DFT results

DFT-r2SCAN predicts that Y<sub>4</sub>FeBi intermetallic [No. 15] has an electrons per atom (filled shells, Y 4d) of 2.1, a band centre from the Fermi level (filled shells, Y 4d) of -1.50 eV, an electrons per atom (filled shells, Fe 3d) of 6.7, a band centre from the Fermi level (filled shells, Fe 3d) of -2.46 eV, an electrons per atom (filled shells, Bi 6s) of 1.6 and a band centre from the Fermi level (filled shells, Bi 6s) of -11.33 eV. DFT-r2SCAN predicts that Nb3Co8Zn [R3m] has a nearest neighbours (Co–Co) of 2.36 Å, a nearest neighbours (Co–Zn) of 2.75 Å and a nearest neighbours (Nb–Co) of 2.75 Å.